A (010)-cut slab of Ga (thickness of about 12 Å, with substitution of the outermost Ga by Al) was studied in optPBE-vdW, where its WF equals 4.39 eV. A (110)-cut slab of Al$_2$NiTa (thickness t ≈ 8 Å (ordered-cell indices), Ti substitution at the outermost Al sites) was studied in optB88-vdW, where its WF equals 4.63 eV. The (001) face of N$_2$OZr$_6$ (space group Pnnm) (d$_{slab}$ = 9.7 Å) was studied in vdW-DF2, where its WF equals 3.49 eV. Within r2SCAN, the (10-10) surface of La3RhAg2In3 (space group P-62m) (6.5 Å film) is found to have a WF of 2.53 eV.